K2SrSnTe4 in I-42m by r2SCAN+rVV10 => Sr NQCC (absolute value) 35.0 MHz, highest-frequency Sr NQR line 5.84 MHz, principal EFG component Vzz at the Sn site -0.20 ×10²¹ V/m², EFG asymmetry parameter η at the Sn site 0.00, principal EFG component Vzz at the Te site 53.9 ×10²¹ V/m², EFG asymmetry parameter η at the Te site 0.16
CeZnAsO in P4/nmm, tetragonal by DFT-r2SCAN => intraband plasma frequency 0.36 eV, rms electron group velocity at EF 1.33 ×10⁵ m/s, ρ0λ product 698 ×10⁻¹⁶ Ω m², plasma frequency along the direction where it is lowest 0.16 eV, largest principal plasma frequency 0.42 eV, best-axis ρλ 525 ×10⁻¹⁶ Ω m²
LaRhAuGe₂ in P4/nmm, tetragonal by DFT-r2SCAN => width of the hyperbolic frequency range 0.00 eV, average interband contribution to Im(ε) in the 800–2500 nm range 30
GaAsO4 in Cmcm by DFT-r2SCAN => energy above the hull (EAH) 19 meV/atom, atomisation energy per atom 4.48 eV per atom, ρ_calc 5.18 g/cc [experiment: GaAsO4 (hexagonal, P3121): density 4.2 g/cm³]